{"compound": "TaNbN", "space_group": "P4/nmm", "method": "PBEsol", "resistivity times mean free path, ρλ (in the basal plane) [10⁻¹⁶ Ω m²]": 6.778, "resistivity times mean free path, ρλ (along c) [10⁻¹⁶ Ω m²]": 30.53, "Poisson's ratio (Hill average)": 0.307, "longitudinal speed of sound in a polycrystal [km/s]": 5.934, "transverse speed of sound in a polycrystal [km/s]": 3.132, "elastic Debye temperature [K]": 445.1}